Simulation summary

HSEsol gives a (100) film of NiAu2In (about 8 Å thick ({110} on the underlying tetragonal axes), with Sn for the outermost In) (remark: doubtful) a density of states N(E) averaged over approximately EF ± 0.2 eV of 0.290 states/eV per atom.
r²SCAN predicts that Ru3NbTi2 (P4/mmm) has a density of states N(E) averaged over approximately EF ± 0.4 eV of 0.583 states/eV per atom.
GW (G0W0 from PBEsol) gives the point defect Nb_Ag (site 2 of 2) in silver thioarsenate (Ag3AsS4) (Pmn21) (1 in 12) (remark: doubtful) a computed largest gap near EF of 0.516 eV.
r²SCAN gives AlZnPS (11-20) (R3m) (17.2 Å film) a computed band gap of 2.24 eV.
PET-OMAD-S (machine-learned potential) predicts that the (110) surface of Zr5In3 (Fmmm) (7.6 Å film) has an E_surf of 1.43 J/m^2.
HSE06 predicts that V3PO7 (11-20) (R3m) (8.0 Å film) has a mean nearest-neighbour distance of 1.714 Å, a film thickness (nucleus to nucleus) of 7.227 Å and a minimum interatomic distance of 1.512 Å.
r2SCAN+SOC predicts that the (001) surface of Sc3Hf2N4 (C2/m) (6.7 Å film) (remark: doubtful: it includes the strain energy of another functional's geometry) has an E_surf of 2.17 J/m^2.
HSE06 predicts that AlInBP3 (11-20) (P3m1) (9.3 Å film) has a computed lowest direct band-gap energy E_dir of 1.401 eV.
PBEsol gives Nb4GeC2Sb (11-20) (P-6m2) (4.9 Å film) a work function Φ of 4.07 eV.
PBEsol gives the point defect Cd_Ga (next to 6 Co and 2 Fe) in Ga6Co5Fe (C2/m) (1 in 12) a ΔE_sub of 1.63 eV.
MS-PBEl predicts that P substituting for S in Li4SSe (P4/mmm) (1 in 4) has a ΔE_sub of 3.17 eV.
PBEsol gives the neutral point defect v_Ni (site 3 of 3) in BiIn2Ni8 (P4/mmm) (44-atom cell, from the pure elements) a ΔEf of 0.50 eV.
DD-RSH-CAM gives the point defect Mg_Ta in tantala (Ta2O5) (Cmmm) (1 in 8) a computed energy gap between occupied and unoccupied states of 1.491 eV, a net spin magnetisation per cell of 3 μ_B and a max. atomic spin moment ms of 0.893 μ_B.
MS0 gives the point defect Y_Hf (site 4 of 4) in Hf7C3 (R-3m) (1 in 28) a density of states N(E) averaged over approximately EF ± 0.4 eV of 0.558 states/eV per atom.
PBEsol gives Mn6V5Ge (010) (Cmmm) (18.1 Å film) (remark: doubtful) an E_surf of 3.56 J/m^2.
r2SCAN+D3(BJ) gives Al3Pd (100) (Pnma) (16.8 Å film) a computed band gap of 0.00 eV.